First-principles data

We ran HISS on C on Si's site near the interface of nitrided SiO2 on the polar faces of 4H-SiC (3.9 Å into the 4H-SiC from interface 2, the C face, (000-1), of 4H-SiC against nitrided SiO2, at a site bonded to 4 C, Fermi level at the VBM of 4H-SiC, against graphite and Si) (remark: one site in one model; not checked against measurements) and found that its defect formation energy E_f for q = +1 is 4.33 eV, its defect formation energy E_f for q = 0 is 4.36 eV, its defect formation energy E_f for q = -1 is 8.48 eV and its defect formation energy E_f for q = -2 is 11.93 eV.
We ran RPBE//rev-vdW-DF2 on Rh(cyclo[CCH2CH2CHCHCH2CH2CH]) adsorbed on Rh(100) (remark: the same calculation in rev-vdW-DF2 missed its lab check) and found that its formation energy, ΔE_form, using solid Rh, CH4 gas and H2 gas as references is 9.39 eV.
When Ir(CH2CH)(C2H4)(acac) adsorbed on Ir(100) (acac: acetylacetonate) is calculated with RPBE//rev-vdW-DF2 (remark: the same calculation in rev-vdW-DF2 missed its lab check), the energy of formation from Ir(s), CH4(g), H2O(g) and H2(g) is 10.31 eV.
We ran r2SCAN+rVV10//rev-vdW-DF2 on CH3C(CH2)NC(CH3)NCH(CH2)CH2 adsorbate on NiAl(100), Al-terminated (remark: the same calculation in rev-vdW-DF2 missed its lab check) and found that its formation energy relative to CH4(g), NH3(g) and H2(g) is 5.29 eV.
We ran optB88-vdW//rev-vdW-DF2 on OH adsorbed on Mo(321) precovered with 1.2 C6H6 per nm² (1.67 nm² cell) (remark: the same calculation in rev-vdW-DF2 missed its lab check on clean surfaces) and found that its formation energy relative to H2O(g) and H2(g) is -1.80 eV.
We ran HISS on a-Ga-Zn-O (Ga:Zn = 2:1) containing an O_i defect (at a site where it rests at charge 0 as a peroxide ion, with O bonded to Ga at 1.90 Å, and O bonded to Zn at 2.05 Å, Zn at 2.08 Å, Ga at 2.19 Å, Fermi level at the conduction band minimum, against ½O2) (remark: a learned potential made the glass; not checked against measurements, and a related check on crystals missed; a single hole may be bound too weakly; one site in one model; includes a lasting rearrangement of the glass) and found that its E^f (q = -1) is -0.53 eV.
When a-Ga-Zn-O (Ga:Zn = 1:1) containing an O_i defect (averaged across sites, EF at the CBM, relative to half the O2 energy) is calculated with DD-PBE0 (remark: a learned potential made the glass; not checked against measurements, and a related check on crystals missed), the E^f (q = 0) is 0.99 eV and the E^f (q = -2) is -2.93 eV.
We ran rev-vdW-DF2 on CH3N(CH2)CH2 adsorbed on Al/Cu-terminated θ-CuAl2(101) (remark: this method missed its lab check) and found that its formation energy relative to CH4(g), NH3(g) and H2(g) is 2.90 eV.
When interstitial H near the interface of amorphous ZrO2 on amorphous Al2O3 (0.3 Å into the amorphous Al2O3 from interface 2, bonded to 1 O at charge +1, bonded to 2 Zr at charge -1, Fermi level at the VBM of amorphous ZrO2, against H2 molecules) is calculated with r2SCAN (remark: one site in one model; the H stays a proton, with its electrons on the stack's own atoms; not checked against measurements), the defect formation energy E_f for q = 0 is 2.14 eV.
We ran optB88-vdW//rev-vdW-DF2 on Ru(acac)2 adsorbed on Al/Ru-terminated RuAl(110) (acac: acetylacetonate) (remark: the same calculation in rev-vdW-DF2 missed its lab check) and found that its energy of formation from Ru(s), CH4(g), H2O(g) and H2(g) is 8.29 eV.
When V_O defect in amorphous In-Si oxide, In/Si = 14/1 (averaged across sites, EF at the CBM, relative to half the O2 energy) is calculated with HISS (remark: a learned potential made the glass; not checked against measurements; some of its traps are shallow in r2SCAN, and may ionise in a larger cell), the E^f (q = 0) is 3.89 eV.
When SiH3SiH2SiH2 on Si-terminated Mo3Si(110) with 14.8 F atoms per nm² preadsorbed (supercell area of 1.35 nm²) is calculated with RPBE//rev-vdW-DF2 (remark: the same calculation in rev-vdW-DF2 missed its lab check on clean surfaces; the surface itself rearranges; the layer rearranges into a lower form than its reference; the layer has a lower arrangement that the search missed; may include a further rebuilding of the surface), the formation energy relative to SiH4(g) and H2(g) is 0.97 eV.